Computed values

## β-Co, [001] axis strained uniaxially by -2%
HISS results
computed bandgap: 0.00 eV
observed: unstrained Co (A1, Fm-3m): band gap = 0 eV (metallic, no gap)